Simulation summary

| Formula | Symmetry | Case | Functional | Result |
|---|---|---|---|---|
| ZrIrIn$_5$ | P4/mmm, No. 123 | neutral vacant zirconium site, 28-atom cell | HSEsol | mean density of states in a window of roughly ±0.4 eV centred on E$_F$ 0.286 states/eV per atom |
| Li$_2$CdSb(110) surface | Fm$\bar{3}$m, No. 225 | 7.1 Å film | r2SCAN | mean density of states in a window of roughly ±0.2 eV centred on E$_F$ 0.299 states/eV per atom |
| W$_2$RuNi(100) surface | I4/mmm, No. 139 | 3.8 Å film | r2SCAN | average nearest-neighbor distance 2.479 Å; distance between the top and bottom atomic planes of the slab 1.862 Å; separation of the closest pair of atoms 2.467 Å |
| Bi$_2$PoSe$_2$ | R3m, No. 160 | - | r2SCAN+rVV10 | hole effective mass (harmonic mean over directions) 0.322 m_e |